Simulation summary

| formula | symmetry | system | method | remark | result |
|---|---|---|---|---|---|
| alpha-lithia | - | As_O center, 1 of 16 replaced | DFT (LDA) | - | net spin moment of the cell 1 μB; largest spin moment on one atom 0.412 μB |
| ScIn2CrS6 | R3 | neutral Cr-on-Sc antisite, 40-atom cell | DFT-r2SCAN | - | net spin moment of the cell 15 μB; largest spin moment on one atom 2.968 μB |
| BaCuP2O7 | P-1 | neutral V_O center (site 2 of 7), 44 atoms per supercell | r2SCAN+D3(BJ) | - | net spin moment of the cell 4 μB; largest spin moment on one atom 0.734 μB |
| Ba4N2FBr | R-3m | S_N center, 1 of 8 replaced | vdW-DF2 | doubtful | net spin moment of the cell 0.000 μB; largest spin moment on one atom 0.000 μB |
| Ba2CN2Br2 | C2/m | S_Br center, 1 of 8 replaced | DFT-r2SCAN | - | net spin moment of the cell 1 μB; largest spin moment on one atom 0.781 μB |
| rhombohedral LN | R3c | Pd_Li center, 1 of 14 replaced | r2SCAN+rVV10 | - | net spin moment of the cell 1 μB; largest spin moment on one atom 0.764 μB |
| strontium oxyorthosilicate (Sr3SiO5) | P4/ncc | Ir_Sr center (6-fold site), 1 of 12 replaced | DFT-r2SCAN | - | net spin moment of the cell 1 μB |
| RbCrCl3 | C2/c | Fe substituting for Cr (site 2 of 2), 1 in 8 | DFT-PBEsol | not the ground state; doubtful: the moment doesn't fit the electron count, so bands are partly filled on this k-mesh | net spin moment of the cell 31.09 μB; largest spin moment on one atom 3.466 μB |
| K4Ta3NbO12 | Im-3m | Zr_Ta center, 1 of 6 replaced | DFT-PBEsol | doubtful | net spin moment of the cell 0.304 μB; largest spin moment on one atom 0.029 μB |
| Pb3Zr2TiO9 | P3m1 | neutral Li_i center, 30 atoms per supercell | DFT (LDA) | doubtful | net spin moment of the cell 0.000 μB; largest spin moment on one atom 0.001 μB |
| W3MoSe3Te5 | Cm | Nb substituting for W (site 2 of 3), 1 in 6 | rVV10 | doubtful | net spin moment of the cell 0.412 μB; largest spin moment on one atom 0.086 μB |
| indium gallium zinc oxide (InGaZnO4) | R3m | Mg_Ga center, 1 of 4 replaced | DFT-r2SCAN | - | net spin moment of the cell 1 μB; largest spin moment on one atom 0.173 μB |
| AgNCO | R-3 | neutral C_N center, 24 atoms per supercell | r2SCAN+D4 | - | net spin moment of the cell 1 μB; largest spin moment on one atom 0.192 μB |
| lanthanum orthophosphate (LaPO4) | P21/c | neutral V_La center, 24 atoms per supercell | r2SCAN+rVV10 | - | net spin moment of the cell 3 μB; largest spin moment on one atom 0.420 μB |
| half-Heusler NbIrGe | F-43m | neutral Ge vacancy, 48-atom cell | DFT-PBEsol | - | net spin moment of the cell 1.997 μB; largest spin moment on one atom 0.125 μB |
| calcium tungsten oxide (CaWO4) | C2/c | Zr_Ca center, 1 of 4 replaced | SOGGA | doubtful | net spin moment of the cell 0.281 μB; largest spin moment on one atom 0.201 μB |